{"formula": "ordered AgIn0.5Ga0.5S2", "sg": "I-4", "xc": "SCAN0", "computed smallest direct gap [eV]": 2.712}
{"formula": "ZrAuIn", "sg": "F-43m", "case": "biaxial ε∥ = -1.5%, (111) plane", "xc": "HSE06", "computed smallest direct gap [eV]": 0.803}